As1 Mn1 Rh1 (F-43m) / PBE / formation energy -0.22 eV per atom